AMSET in r2SCAN with spin-orbit coupling gives Cs3Au3Bi2 (R-3m) a p-type Seebeck coefficient S (10¹⁹ cm⁻³, 600 K, AMSET) of 491 uV/K. AMSET without the carriers' screening of phonons (r2SCAN's bands fitted to HSE06's, with spin-orbit coupling) gives HfGeTe₄ (Cmc2₁) (temperature: 600, bands: hse06, carriers: holes, doping: 19) a p-type Seebeck coefficient S (10¹⁹ cm⁻³, 600 K, AMSET) of 289 uV/K.